Computed values

LDA run on LaPd2SbP (P4/nmm) finished: average DOS within approximately ±0.4 eV of the Fermi level = 0.396 states/eV per atom